vdW-DF2 predicts that neutral V_{Hf} (site 1 of 3) in Hf3Ti2NbO10 (space group Cm) (48-atom supercell, referenced to the pure elements) (remark: doubtful: it includes the strain energy of another functional's geometry) has a defect formation energy of 2.48 eV.
HSE06 hybrid DFT predicts that a (10-10)-oriented Ti2CSb surface (space group P63/mmc) (slab thickness = 11.1 Å) has a DOS within ~0.2 eV of EF of 0.584 states/eV per atom.
PBEsol+DMFT gives neutral Al_{Fe} (next to 6 Fe) in Nb3Fe7CoAl (space group P3m1) (supercell size: 36 atoms) (remark: not the ground state) a highest long-lived on-site d-electron moment in the paramagnetic (PM) phase of 1.043 μ_B and a max. d-shell μ_inst of 2.054 μ_B.
DFT-LDA predicts that Sr2MgZnBi4 (space group I-4m2) has a V/N of 28.6 Å3/atom.
HSE06 hybrid DFT predicts that V3Mo2Cr4 (space group P-3m1) (remark: doubtful: it includes the strain energy of another functional's geometry) has an E_f of 0.37 eV per atom.
DFT (PBEsol) predicts that Mg2YPd (space group Cmcm) has an E_f of -0.51 eV per atom.
TM gives BaNi2Al9 (space group P6/mmm) a DOS within ~0.4 eV of EF of 0.348 states/eV per atom.
As measured, undoped Al2O3 (phase not stated) has a band gap of 8.8 eV (approximate). r2SCAN meta-GGA gives Sn_{Al} (site 6 of 6) in aluminum oxide (Al2O3) (space group Pm) (site fraction 1/12) a calculated largest gap near EF of 2.778 eV and a calculated ε(lowest unoccupied) − ε(highest occupied) of 0.234 eV.
BEEF-vdW gives ordered CdS0.75Se0.25 (space group C2/m) a calculated electronic band gap of 0.00 eV.
r2SCAN meta-GGA gives Cu substituting for Ni in NiWO4 (space group P2/c) (1 in 4) (remark: doubtful: it includes the strain energy of another functional's geometry) an energy of substitution of 1.48 eV.
DFT-LDA predicts that Zr5C2N3 (space group I4/mmm) has a DOS within ~0.2 eV of EF of 0.276 states/eV per atom.
HSE06 hybrid DFT gives In_{Sn} in CdSnS2 (space group P4/mmm) (site fraction 1/8) (remark: doubtful: it includes the strain energy of another functional's geometry) an energy of substitution of -0.24 eV.
r²SCAN+D3(BJ) predicts that a two-dimensional crystal of Ga6Te5Se (space group Cm) (1L) (remark: doubtful) has an EA of 3.48 eV.
HSE12 predicts that a (11-20)-oriented TlCdCrCl6 surface (space group P312) (slab thickness = 9.7 Å) has a maximum local spin moment of 2.894 μ_B.
HSE06 hybrid DFT predicts that a (100)-oriented MoCoNi2Si5 surface (space group Imm2) (slab thickness = 3.8 Å) has an electron work function of 4.78 eV.
HLE16 predicts that N_{O} in BiSeO (space group I4/mmm) (site fraction 1/10) (remark: doubtful) has a total spin magnetic moment of the cell of 1.001 μ_B.
HSE06 hybrid DFT predicts that Zr_{Ti} (3-fold site) in Hf2Ti3N4 (space group P-3m1) (site fraction 1/12) has a DOS within ~0.4 eV of EF of 0.333 states/eV per atom.
HSE06 hybrid DFT gives P_{As} in ordered In0.25Al0.75As0.25Sb0.75 (space group P1) (site fraction 1/4) an energy of substitution of 0.04 eV.
r2SCAN meta-GGA predicts that a neutral Sr-on-Ca antisite (next to 3 Ca, 1 Sr and 12 Zn) in SrCa3Zn8 (space group P3m1) (36-atom cell, from the pure elements) has a defect formation energy of 0.35 eV.
r2SCAN meta-GGA gives a (10-11)-oriented Ir2Cu3 surface (space group R-3m) (slab thickness = 6.9 Å) an E_surf of 2.31 J m⁻².
DFT (PBEsol) gives a (100)-oriented BaAg2In2 surface (space group P4/nmm) (slab thickness = 4.8 Å) a DOS within ~0.2 eV of EF of 0.645 states/eV per atom.
r2SCAN meta-GGA predicts that a (100)-oriented LaRh2B2N surface (space group I4/mmm) (slab thickness = 5.8 Å) has an electron work function of 3.83 eV.
r²SCANh predicts that LiTiIrSn (space group F-43m) has a calculated electronic band gap of 1.82 eV.
rev-vdW-DF2 gives Pd_{Si} in titanium disilicide (TiSi2) (space group P3212) (site fraction 1/18) a DOS within ~0.4 eV of EF of 0.514 states/eV per atom.